We ran r2SCAN+rVV10 on the reaction O-H* + Ti(OiPr)4 → O-Ti(OiPr)3* + iPrOH (first ligand exchange) on hydroxylated alpha-Al$_2$O$_3$ (0001) surface with 15.3 bridging OH groups per square nanometre (1.37 nm² cell) and found that its d(H–O) at the TS (bond formed) is 1.22 angstrom, its d(Ti–O) at the TS (bond formed) is 2.19 angstrom, its d(O–H) at the TS (bond cleaved) is 1.18 angstrom, its d(Ti–O) at the TS (bond cleaved) is 2.24 angstrom and its lower limit of the transition-state imaginary frequency is 660 cm-1. We ran r2SCAN+rVV10 on the reaction O-AlMeCl* + H2O + H2O → O-AlCl(OH)* + CH4 + H2O (co-reactant's ligand exchange; following O-H* + AlMe2Cl → O-AlMeCl* + CH4; the grafted Al is bonded to one O and one OH of the surface) on hydroxylated α-cristobalite SiO$_2$(101) with 4.9 single silanols per nm² (1.63 nm² cell) and found that its d(H–O) at the TS (bond formed) is 0.99 angstrom, its d(H–C) at the TS (bond formed) is 1.49 angstrom, its d(Al–O) at the TS (bond formed) is 1.76 angstrom, its TS bond length of the shorter of the two O–H bonds that are cleaved is 1.17 angstrom, its TS bond length of the longer of the two O–H bonds that are cleaved is 1.70 angstrom and its d(Al–C) at the TS (bond cleaved) is 2.05 angstrom. We ran r2SCAN+rVV10 on the reaction C4H9O2* + H2O → C4H10O2 + OH* at a full inhibitor layer of butanal (bound by butanal + H* → C4H9O*; 3.0 per nm²) on hydroxylated m-ZrO$_2$($\bar{1}$11) slab carrying 4.5 bridging OH per nm² (1.33 nm² cell) and found that its d$_{TS}$(H–O) of the bond formed in the reaction is 1.04 angstrom, its d$_{TS}$(O–Zr) of the bond formed in the reaction is 2.32 angstrom, its d$_{TS}$(O–H) of the bond cleaved in the reaction is 1.42 angstrom, its shorter of the two scissile oxygen–zirconium bond distances at the transition state is 2.43 angstrom, its oxygen–zirconium distance in the transition state for the longer of the two such bonds broken in the reaction is 2.77 angstrom and its TS imaginary frequency (lower bound) is 50 cm-1.